First-principles data

We ran DFT (PBEsol) on indium(III) oxide (In₂O₃) (#12) and found that its lattice constant a is 13.62 Å, its lattice constant b is 3.312 Å, its lattice constant c is 8.317 Å, its density is 7.527 g/cm³, its mean distance to the nearest neighbour is 2.136 Å and its β of the conventional cell is 101.6 °. As measured, In2O3 (D5_3, Ia-3) has a density of 7.179 g/cm³.
When AlGa₂Y₆Zn₃ (#71) is calculated with r2SCAN meta-GGA, the lattice constant a is 5.041 Å, the lattice constant b is 7.157 Å, the lattice constant c is 15.15 Å, the density is 5.443 g/cm³, the mean distance to the nearest neighbour is 3.072 Å and the shortest distance from Zn to its first shell of neighbours is 3.045 Å.
We ran r2SCAN meta-GGA on Ge₄SiSn₃ (#8) (-3% uniaxial strain along [001]) and found that its lattice constant a is 14.21 Å, its lattice constant b is 4.268 Å, its lattice constant c is 7.126 Å, its density is 5.268 g/cm³, its mean distance to the nearest neighbour is 2.517 Å and its shortest distance from Ge to its first shell of neighbours is 2.468 Å.
When frankdicksonite (barium fluoride) is calculated with HSE06 hybrid DFT, the lattice constant a is 6.207 Å, the density is 4.869 g/cm³, the mean distance to the nearest neighbour is 2.688 Å and the mean distance from Ba to its 8 nearest neighbours is 2.688 Å. In experiments on it, a = 6.2 Å (298 K) and the density is 4.886 g/cm³ (fluorite, 298 K, X-ray density).
When indium (In) (#139) is calculated with r2SCAN meta-GGA (remark: doubtful: the k-mesh, or the interpolation on it, may be too coarse), the lattice constant a is 3.288 Å, the lattice constant c is 4.848 Å, the mean distance to the nearest neighbour is 3.288 Å, the shortest distance from In to its first shell of neighbours is 3.288 Å and the longest distance from In to its first shell of neighbours is 3.359 Å. As measured, it has a = 3.25, c = 4.95 Å (tetragonal).
When Cd₅SeTe₄ (#160) is calculated with HSE06 hybrid DFT, the lattice constant a is 4.584 Å, the lattice constant c is 56.10 Å, the density is 5.619 g/cm³, the mean distance to the nearest neighbour is 2.785 Å, the shortest distance from Te to its first shell of neighbours is 2.824 Å and the longest distance from Te to its first shell of neighbours is 2.844 Å.
We ran r2SCAN meta-GGA on GeO₁₄Si₃Y₄ (#6) and found that its lattice constant a is 5.075 Å, its lattice constant b is 8.106 Å, its lattice constant c is 7.398 Å, its density is 4.252 g/cm³, its mean distance to the nearest neighbour is 1.747 Å and its β of the conventional cell is 109.1 °.
We ran r2SCAN meta-GGA on AsCsLi₂ (#166) and found that its lattice constant a is 4.477 Å, its lattice constant c is 18.84 Å, its density is 3.377 g/cm³ and its mean distance to the nearest neighbour is 2.789 Å.